Simulation summary

| Crystal | Case | Functional | Remark | Relative energy (polar phase set to zero) [meV per 4-atom cell] |
|---|---|---|---|---|
| monolayer SnSe in the SnS structure | at -2% biaxial strain, in a form with the polar displacement turned along the zigzag axis, on the polar form's lattice | r2SCAN meta-GGA | not checked against measurements | 92.60 |